wurtzite aluminum nitride (space group P63mc), Be–Be defect pair (Be_Al–Be_Al), charge -1, Cs symmetry; r2SCAN meta-GGA; avg. Be–N separation (3 N neighbours, Be of the defect nearer to its closest N) 1.725 Å; average distance to 3 neighbouring N atoms from the defect Be whose closest N is further away 1.802 Å; total spin magnetic moment 1 Bohr magnetons